r2SCAN+rVV10 run on Sn2Th3N2(40-1) slab [C2/m] finished: surface energy = 1.0 J m⁻²
DFT (r2SCAN) run on half-Heusler LiCdP [F-43m] finished: ΔE (ZrBeSi-type phase − this phase) = 208 meV/atom
a learned potential, Reuss's bound at 300 K, on a structure that the potential relaxed and DFT didn't run on BeAl2SiN4 [Pc] finished: MLIP-predicted bulk modulus (Reuss average) at 300 K = 216.2 GPa
DFT (r2SCAN) run on Ni2Zr2Hf3 [C2/m] finished: magnetic moment = 0.0 Bohr magnetons per atom
DFT (r2SCAN) run on ordered Hf0.75Ti0.25N [Pm-3m] finished: max. atomic moment = 0.24 μB, saturation magnetisation μ_0M_s = 0.00 T, Fermi-level spin polarization magnitude = 0.00 %, energy of the lowest non-ferromagnetic order relative to the ferromagnetic state = -13 meV per magnetic atom
hybrid DFT (HSE06) run on Ga2SiTe [I-42d] finished: calculated Eg (direct) = 1.59 eV, ρ_calc = 4.71 g/cm^3, ΔE vs. competing phases = 28 meV/atom
DFT (r2SCAN) run on IrFeSr4O8 [Cmmm] finished: bulk elastic modulus = 128 GPa
DFT (r2SCAN) run on SnLi2N2 [P-3m1] finished: bulk elastic modulus = 127 GPa
DFT (r2SCAN) run on Zr3S4(111) slab [Cmmm] finished: electron work function = 3.8 eV
hybrid DFT (HSE06) run on SnCaF6 [R-3] finished: calculated Eg (direct) = 8.15 eV
AFQMC on cohesion (with the RPA's size correction) run on scheelite-type strontium molybdate(VI) finished: AFQMC atomization energy per atom = 5.873 eV atom⁻¹, relative correlation contribution to the cohesive energy = 49 %
DFT (r2SCAN) run on NiMg6(001) slab [P-1], spin polarization neglected finished: electron work function = 3.7 eV
DFT (r2SCAN) run on olivine CaLiAsO4 finished: formation energy from the elements = -2.3 eV atom⁻¹
MS2 run on PdAl2 [Fm-3m] finished: ρ_calc = 5.19 g/cm^3, DOS at the Fermi level = 0.38 per eV per atom
DFT (r2SCAN) run on lead aluminate (PbAl2O4) [Ama2] finished: formation energy from the elements = -2.7 eV atom⁻¹
CCSD(T) on pairs of molecules (with Hartree-Fock, MP2 and D4 for the rest) run on orthophosphoric acid (H3PO4) [R3] finished: CCSD(T) lattice energy = 135 kJ/mol
DFT (r2SCAN) run on Ag3Hf2F14 [P-1] finished: magnetic moment = 0.0 Bohr magnetons per atom
DFT (r2SCAN) run on Au2Ta(0001) slab [P6/mmm] finished: surface energy = 1.6 J m⁻²
DFT (r2SCAN) run on Mn3Cu3S8 [R-3m] finished: bulk elastic modulus = 86 GPa
r2SCAN+rVV10 run on Al2Si2O7 [C2/c] finished: calculated energy gap = 6.1 eV
DD-r2SCANH run on AlSiP3 [Pnma] finished: calculated energy gap = 0.9 eV
r2SCAN+rVV10 run on In2Zn5Te8 [P2] finished: ρ_calc = 5.69 g/cm^3, ΔE vs. competing phases = 14 meV/atom, atomisation energy per atom = 2.72 eV atom⁻¹
DFT (r2SCAN) run on Sc4GeS2 [Cmcm] finished: bulk elastic modulus = 95 GPa
hybrid DFT (HSE06) run on Y2La2BaO7 [Cmc21] finished: Young's modulus calculated with HSE06 = 143 GPa, shear modulus (HSE06) = 55 GPa, modulus of volume elasticity = 122.8 GPa